DFT results

- zinc lutetium aluminum selenide (ZnLuAlSe$_{4}$) in I$\bar{4}$, no. 82: BEEF-vdW average electron effective mass 0.38 m0
- C$_{6}$H$_{3}$Cl$_{3}$ in C2/c, no. 15, (001) plane strained biaxially by -2.4%: evGW@r2SCAN calculated minimum direct band gap 6.996 eV
- cesium cadmium silicide (Cs$_{2}$CdSi) in Cmcm, no. 63, fixed Cs$_{2}$ZnSi cell: HSE06 hybrid DFT calculated minimum direct band gap 0.600 eV, hole eff. mass (directional harmonic avg.) 0.475 m0
- CaCu2Zn3O6 in P31m: MACE-MPA-0 (machine-learned potential) E$_{form}$ -1.44 eV atom⁻¹
- In$_{3}$B$_{3}$N$_{4}$As$_{2}$ in Amm2, no. 38: optB88-vdW (remark: doubtful) electronic density of states near the Fermi level (within about 0.4 eV) 0.190 states/eV per atom
- La$_{2}$RhIn$_{4}$Pb$_{2}$ intermetallic in I4/mmm, no. 139, fixed La$_{2}$RhIn$_{4}$Ge$_{2}$ cell: MACE-MPA-0 (machine-learned potential) elastic modulus C$_{44}$ 3.92 GPa, Voigt-Reuss-Hill Poisson ratio ν$_{VRH}$ 0.409, longitudinal wave speed c$_{L}$ in a polycrystal 3.694 km/s, polycrystalline transverse sound velocity 1.446 km/s, θ$_{D}$^el 167.2 K
- Cs$_{4}$KCuO$_{2}$Te in P4/mmm, no. 123: GW (G0W0 from r2SCAN) calculated minimum direct band gap 1.808 eV
- GaAl$_{4}$N$_{2}$As$_{3}$ in I$\bar{4}$m2, no. 119: r2SCAN meta-GGA calculated energy gap 0.00 eV
- Zr3TiC2In2 in P3m1: GGA-PBEsol bulk modulus 130 GPa
- Sc$_{2}$AuTl intermetallic in P4/mmm, no. 123: GGA-PBEsol E$_{form}$ -0.60 eV atom⁻¹
- HfTaMn$_{2}$ intermetallic in Fm$\bar{3}$m, no. 225: GGA-PBEsol magnetic moment 0.09 μB per atom
- neptunium nickel germanide (NpNi$_{2}$Ge$_{2}$) in I4/mmm, no. 139: HSE06 hybrid DFT (remark: not the ground state) magnetic moment 0.74 μB per atom
- C$_{24}$H$_{22}$N$_{2}$O$_{4}$ in P$\bar{1}$, no. 2: r2SCAN+D3(BJ) hole eff. mass (directional harmonic avg.) 3.060 m0
- strontium magnesium chloride (Sr$_{2}$MgCl$_{6}$) in C2/m, no. 12: rev-vdW-DF2 E$_{form}$ -2.43 eV atom⁻¹
- MnGa$_{4}$ intermetallic in Im$\bar{3}$m, no. 229, (110) plane strained biaxially by -1%: HSE06 hybrid DFT (remark: not the ground state) magnetic moment 0.17 μB per atom
- NbTa$_{2}$W$_{5}$ intermetallic in Pm, no. 6: GGA-PBEsol atomic volume 16.3 A^3/atom